DFT results

compound; case; theory; remark; result
amorphous Al2O3 with 7.2×10¹⁴ OH/cm²; reaction O-H* + SiMe2(nBu)(NMe2) → O-SiMe2(nBu)* + HNMe2 (SiMe2(nBu)(NMe2) = butyl(dimethylamino)dimethylsilane), 2.22 nm² slab cell, gas phase at 10 Pa; transition-state theory on HSE06-D3(BJ)//r²SCAN+rVV10; "not checked against measurements; one patch of a glass that a learned potential made; the slab has a lower form"; "Arrhenius activation energy of desorption of the gaseous product (250 °C) 0.32 eV; log10 of the rate constant of desorption of the gaseous product in s⁻¹ (250 °C) 12.4"
InGaZnO4 (amorphous, low density, 5.24 g/cm³); "O atom (neighbours Zn at 1.98 Å (which has 4 O), Zn at 2.00 Å (5 O), In at 2.07 Å (5 O), In at 2.29 Å (4 O); 2.69 Å from the defect) at interstitial H (charge -1; as H on metal; nearest metals In at 1.8 Å, In at 2.9 Å, Zn at 3.3 Å, In at 3.4 Å and Zn at 3.5 Å)"; LAK ΔSCF on r²SCAN geometries; "not checked against measurements; a learned potential made the glass; usually not the lowest form at this charge; without the cell's charged background, about 0.2 eV higher per unit of positive charge"; core-level O 1s binding-energy shift (relative to its element's mean in the defect-free film) -0.52 eV
aqueous half-reaction [MoO3F(OH)]²⁻ + H2O + e⁻ ⇌ [MoO2F(OH)3]³⁻; -; r²SCAN-D4/SMD//B3LYP-D4 with no outer waters and a literature proton hydration energy; "the same calculation in ωB97M-V/SMD missed its lab check; the method's mean absolute error on like measurements is 0.26 V"; standard reduction potential vs SHE -2.22 V
Ru(0001), with a quarter layer of O in hcp hollows (2×2); "F atom (in F3S, which has no bond to the surface; bonded to S; one of 3 alike) of reacted SF6 (split into F3S (with no bond to the surface) and 3 × F (on Ru)), coverage 0.99 per nm²"; r²SCAN ΔSCF on r²SCAN+rVV10 geometries; "not checked against measurements; other products may be lower"; initial-state part of the F 1s shift (relative to F bonded to S in gaseous SF6, after adding the adsorbate-free surface's work function) 0.18 eV